Calculated properties

We ran r²SCAN+rVV10 on the etch step (*O)3Si(NH2) + HCl(g) → (*O)2SiCl(NH2) + *OH (HCl breaking the Si-O back bond) on α-cristobalite SiO₂(101) with 4.9 NH₂ per nm² (1.63 nm² slab model) (remark: the surface is metastable, as it has a lower form) and found that its Si-Cl distance at the transition state (a bond that the reaction forms) is 2.25 Å, its O-H distance at the transition state (a bond that the reaction forms) is 0.97 Å, its chlorine–hydrogen separation in the transition state for the bond that breaks is 2.41 Å and its silicon–oxygen separation in the transition state for the bond that breaks is 1.99 Å.